First-principles data

CH3CHCH adsorbed on the N/Ti termination of TiN(100) by rev-vdW-DF2 → nearest surface Ti distance from adsorbate C 2.16 Å, maximum C–H bond distance in the adsorbate 1.11 Å, longest intra-adsorbate C-C bond length 1.51 Å